DFT results

Within r²SCAN, the B_Si-Si_N associate in β-Si₃N₄ (on the N site with 3 Si neighbours at a mean 1.73 Å, net spin 1 μB at charge +1 and 0 μB at charge 0) (remark: the same atoms are lower as another defect; such values missed their lab check) is found to have an emission FWHM at 0 K for electron capture in charge state +1 of 0.70 eV.